First-principles data

Q: What does r2SCAN+rVV10 give for a vacuum-separated ZrO2 (011) slab containing 8 cation layers and constructed from the monoclinic structure (space group P21/c) (3 substitutional (NH)_O per 38 Å² of each surface) (remark: not checked against measurements)?
A: The d_1,2 (cation layers numbered from the surface, mean of both surfaces) is 1.376 Å, the d_2,3 (cation layers numbered from the surface, mean of both surfaces) is 2.178 Å, the d_3,4 (cation layers numbered from the surface, mean of both surfaces) is 1.545 Å and the d_4,5 (cation layers numbered from the surface, mean of both surfaces) is 2.153 Å.

Q: What does r2SCAN+rVV10 give for an unsupported 8-cation-layer (101) slab cleaved from ferroelectric o-HfO2 (Pca21) (polar axis c, with 1 × (3 O replaced by 2 N) on each face per 36 Å² cell, faces named by its polarization as cut) (remark: not checked against measurements; the film left that phase as it relaxed, and what it became depends on the search)?
A: The cation interlayer distance d_1,2, counted from the positive polar face is 1.475 Å, the cation interlayer distance d_2,3, counted from the positive polar face is 1.927 Å, the cation interlayer distance d_3,4, counted from the positive polar face is 1.934 Å, the cation interlayer distance d_4,5, counted from the positive polar face is 1.928 Å, the cation interlayer distance d_5,6, counted from the positive polar face is 1.933 Å and the cation interlayer distance d_6,7, counted from the positive polar face is 1.928 Å.

Q: What does r2SCAN+rVV10 give for a vacuum-separated Hf0.5Zr0.5O2 (100) slab containing 4 cation layers and constructed from the monoclinic structure (space group P21/c) (interleaved Hf and Zr atomic planes, adsorbate-free) (remark: not checked against measurements)?
A: The d_1,2 (cation layers numbered from the surface, mean of both surfaces) is 2.198 Å and the d_2,3 (cation layers numbered from the surface, mean of both surfaces) is 2.801 Å.